Computed values

crystal	space group	system	functional	mean distance to the nearest neighbour [Å]	distance between the film's outermost nuclei [Å]	shortest distance between two atoms [Å]
orthorhombic C1 Mo3 N1 Ti1	Imm2, orthorhombic	(0 1 0) surface, 8.5 Å film	GGA-PBEsol	2.048	6.786	1.998
trigonal Al1 Ga1 P2	P3m1, trigonal	(11-20) surface, 3.8 Å film	LDA	2.270	2.305	2.261